At the r2SCAN meta-GGA level, BeZr₃B₅ (P6̄2m) shows a theoretical density of 5.79 g/cm^3, an energy above the lowest-energy combination of other phases of -10 meV/atom, an E_coh of 6.70 eV atom⁻¹ and a DOS at EF of 0.19 per eV per atom. According to r2SCAN+rVV10, AgLu₂AsTe₂ (R3̄m) has a theoretical density of 8.51 g/cm^3, an E_coh of 4.62 eV atom⁻¹ and a DOS at EF of 0.021 per eV per atom. According to r2SCAN+rVV10, indium bismuthide (P4/nmm) has a theoretical density of 8.81 g/cm^3, an E_coh of 2.62 eV atom⁻¹ and a DOS at EF of 0.233 per eV per atom. At the r2SCAN meta-GGA level, Tc₂ThSiC (Cmcm) shows a theoretical density of 9.63 g/cm^3, an energy above the lowest-energy combination of other phases of -28 meV/atom, an E_coh of 6.74 eV atom⁻¹ and a DOS at EF of 0.80 per eV per atom. At the rev-vdW-DF2 level, WInN₂ (P6̄m2) shows a theoretical density of 10.42 g/cm^3, an energy above the lowest-energy combination of other phases of 81 meV/atom and a DOS at EF of 0.47 per eV per atom. At the r2SCAN+rVV10 level, mercuric sulfate (Pmn2₁) shows a theoretical density of 6.53 g/cm^3, an energy above the lowest-energy combination of other phases of -80 meV/atom and an E_coh of 3.73 eV atom⁻¹. When HgSO4 (Pmn21) is measured, the density is 6.47 g/cm³ (orthorhombic, 298 K). According to r2SCAN meta-GGA, Hf₇Ca₂O₁₆ (R3̄) has a theoretical density of 8.64 g/cm^3 and an E_coh of 7.51 eV atom⁻¹. In experiments on Hf7Ca2O16 (R-3), the density is 8.346 g/cm³ (powder). At the r2SCAN meta-GGA level, BeHfC (P6₃/mmc) shows a theoretical density of 11.04 g/cm^3, an energy above the lowest-energy combination of other phases of 159 meV/atom, an E_coh of 6.52 eV atom⁻¹ and a DOS at EF of 0.10 per eV per atom.